Computed values

amorphous Al2O3 (7.2 F nm⁻²), reaction Al* + F* + H2(g) → AlH* + HF(g) at a top Al atom (originally bonded to 2 O and 2 F), 1.11 nm² surface cell by RPBE//r²SCAN+rVV10 (remark: not checked against measurements; one patch of a glass that a learned potential made; the surface is metastable, as it has a lower form) -> reaction energy of the ligand's uptake 1.57 eV
amorphous InGaZnO_x (In/Ga/Zn molar ratio 1/1/2), Ga atom (bonded to 5 O; 3.19 Å from the defect) at an O vacancy holding two H (charge +2; as one H on metal and a hydroxyl; the missing O was bonded to 2 In and 2 Zn; nearest metals Zn at 1.8 Å, In at 2.1 Å, In at 2.4 Å, Zn at 3.0 Å and Ga at 3.4 Å) by DFT (r2SCAN) (remark: not checked against measurements; a learned potential made the glass; without the cell's charged background, about 0.2 eV higher per unit of positive charge; with the core hole its sign may differ) -> initial-state Ga 1s binding-energy shift (relative to its element's mean in the defect-free film) -0.28 eV, initial-state Ga 1s binding-energy shift (relative to the same atom without the defect) 0.08 eV
palladium solute at the Σ3[1-10](111) symmetrical tilt grain boundary in body-centered cubic molybdenum, one impurity atom per 0.69 nm² by DFT (PBEsol) (remark: only its sign in r2SCAN was checked against measurements) -> Rice-Wang change in the work of separation per solute atom (negative if embrittling) (solute left where the cleavage finds it) -0.30 eV
(10-10)-oriented 180° wall in LiTaO3 (R3c), X domain wall under a biaxial strain of -1% normal to the polar axis by LDA on r²SCAN+rVV10 geometries (remark: not checked against measurements; the cell's two walls differ) -> wall energy 83.6 mJ/m², barrier for the whole wall to move one step 19.7 mJ/m²
Cu(111) with adsorbed CuH by rev-vdW-DF2 -> net Bader charge on the adsorbate -0.12 e, work function change on adsorption (one adsorbate per 0.9 nm²) -0.38 eV, highest harmonic wavenumber of the adsorbate 830 cm-1
amorphous InGaZnO_x (In/Ga/Zn molar ratio 4/2/3), O atom (of a hydroxyl; neighbours Zn at 2.02 Å (which has 3 O), Zn at 2.06 Å (5 O), In at 2.29 Å (5 O); H at 0.978 Å; 0.98 Å from the defect) at interstitial H (charge -1; as a hydroxyl; nearest metals Zn at 2.3 Å, Zn at 2.3 Å, Zn at 2.5 Å, In at 2.7 Å and In at 3.1 Å) by HSE06 on r²SCAN geometries (remark: such values missed their lab check; a learned potential made the glass; it may ionize in a larger cell; metals trap two of the electrons, and in HSE06 such forms are almost never as stable as charge +1) -> quadrupole coupling C_Q of ¹⁷O -5.02 MHz, field-gradient asymmetry η 0.25
interstitial hydrogen in amorphous InGaZnO4 quenched at 3 K/ps, charge -1 (hydroxyl), O–Ga bond lengths 1.84 and 1.99 Å, H to next O 1.54 Å by DFT (r2SCAN) (remark: a learned potential made the glass; this method's wavenumbers just missed their lab check) -> harmonic O-H stretch wavenumber 2740 cm-1, O-H bond length 1.017 Å, Bader charge of H 0.64 e
a free-standing (100) film of 6 cation layers cut from non-polar orthorhombic (Pbcn) HfO2, indexed on a 4.9 × 5.7 × 5.2 Å cell, with 1 H2O taken up on each face per 30 Å² cell by r²SCAN+rVV10 (remark: not checked against measurements; sensitive to the arrangement of H; the k-mesh can miss a band edge) -> ionisation energy (mean of both faces) 7.13 eV, electron affinity (mean of both faces) 2.29 eV, calculated band gap (counting any surface states) 4.85 eV
clean (110) facet of W, reaction Hf(NEtMe)4 → C12H31HfN4* + H* (by C-H scission; Hf(NEtMe)4 = tetrakis(ethylmethylamido)hafnium) at a full inhibitor layer of trimethoxy(propyl)silane (bound by Si(nPr)(OMe)3 → SiC5H13O2* + CH2O* + ½ H2; 2.0 per nm²), 1.48 nm² supercell by r²SCAN+rVV10 (remark: not checked against measurements; a product has no bond to the surface, and might desorb; the inhibitors move aside, over an unknown barrier) -> reaction energy (from the separated reactants to the adsorbed products) -0.02 eV
the gas-phase dissociative ionization e⁻ + CCl2I → CClI + Cl⁺ + 2 e⁻ by PBE0-D3(BJ)//ωB97X-D3(BJ) (remark: not checked against measurements) -> thermochemical threshold energy at 0 K 16.20 eV
orthorhombic Si2N2O (space group Cmc2_1, orthorhombic), Si-site Fe (Fe(Si)), charge -2, spin 2, about C1 symmetry, nucleus: Si with 3 N at 1.64 to 1.75 Å and 1 O at 1.65 Å, 2.97 Å from the atom with the most spin by hybrid DFT (HSE06) -> net spin on the atom (in its Voronoi cell) 0.011 electrons, net p spin on the atom (in its PAW sphere) 0.002 electrons, net d spin on the atom (in its PAW sphere) 0.004 electrons
ligand-exchange reaction WF6 + Al(N(CH3)2)3 → W(N(CH3)2)F5 + Al(N(CH3)2)2F in the gas phase by ωB97M-V//ωB97X-D3(BJ) (remark: not checked against measurements) -> transition-state enthalpy at 298 K (relative to the separated reactants, singlet path, step 2 of 2) -91.3 kJ/mol
surface reaction CH3C(C)CHC(CH)CH3_ads → CH3C(C)CHC(C)CH3_ads + H_ads on single-crystal Ru(0001) by harmonic transition-state theory on r²SCAN+rVV10//rev-vdW-DF2 (remark: the same calculation in rev-vdW-DF2 missed its lab check on barriers) -> log10 of the forward rate constant in s⁻¹ (200 °C) 12.4, log10 of the forward rate constant in s⁻¹ (300 °C) 12.6, log10 of the forward rate constant in s⁻¹ (400 °C) 12.7, log10 of the backward rate constant in s⁻¹ (300 °C, per site at unit coverages) 7.8
the gas-phase silylation SiH2Cl2 + Si2Cl6 → SiH2ClSiCl3 + SiCl4 by ωB97X-D3(BJ) -> Si-Cl distance (reacting bond in the first reactant) 2.04 Å, Si-Cl Mayer bond order (reacting bond in the first reactant) 1.18, Hirshfeld charge on the Si in the first reactant 0.35 e, Si-Si distance (reacting bond in the second reactant) 2.31 Å, Si-Si Mayer bond order (reacting bond in the second reactant) 0.90, Hirshfeld charge on the Si at the reaction site in the second reactant 0.24 e
cubic BAs (space group F-43m, cubic), full screw dislocation, Burgers vector 1/2⟨110⟩, line along ⟨110⟩, core structure: shuffle set, in the middle of a six-membered ring, dipole array with cores 17 Å apart by dielectric-dependent r²SCAN hybrid on r²SCAN geometries (remark: not checked against measurements) -> line energy (core and elastic parts) 1.792 eV/Å
Ge(100)-(2×1), with one H on each dimer atom, reaction Ge-H* + TiCl4 → Ge-TiCl3* + HCl (ligand exchange on a hydrogen-ended surface), 1.28 nm² cell by rev-vdW-DF2//r²SCAN+rVV10 (remark: not checked against measurements) -> activation barrier (from the adsorbed state) 1.25 eV, transition-state energy (relative to the separated reactants) 0.89 eV, reverse barrier (from the adsorbed products) 0.28 eV, overall barrier (largest rise from any state to a later one, desorption included) 1.25 eV